crystal	symmetry	method	result
CaLiPt	#189	PET-OMAD, Reuss's bound at 300 K (on a structure that the potential relaxed and DFT didn't)	Reuss bulk modulus at 300 K by a learned potential 57 GPa
BiNb6S8	P-3	r2SCAN+rVV10, from the Fermi surface	mean plasma frequency 2.24 eV
AlCl₄Li	#7	r2SCAN+rVV10	calculated band gap 6.32 eV
Be₂CuIr	#123	phonons alone in r2SCAN, at 300 K	mean free path of electrons at 300 K in r2SCAN 18.3 nm
Na5(CN2)2(N3)	I4/mmm	r2SCAN	volume 13.1 Å³/atom
S₈Sn₃Ta	#164	PBEsol	formation energy -0.54 eV/atom
wolframite-type MgMoO4	P2/c	r2SCAN+rVV10	density 4.73 g/cm³; energy above competing phases -76 meV/atom; cohesive energy 5.73 eV/atom
MgZn₁₂	#139	PBEsol, quasi-harmonic to first order	mean linear thermal expansion at 300 K by PBEsol 26.9 10⁻⁶/K; mean Grüneisen parameter at 300 K by PBEsol 2.40; thermal pressure coefficient at 300 K by PBEsol 6.49 MPa/K